Formula	Symmetry	System	Theory	Mean radial displacement of the defect's first coordination shell (positive outward) [angstrom]	Maximum host-atom displacement [angstrom]
trigonal Hf<sub>2</sub>ZrCN<sub>2</sub>	P-3m1	point defect V<sub>N</sub>[0], supercell size: 24 atoms	r2SCAN meta-GGA	0.041	0.046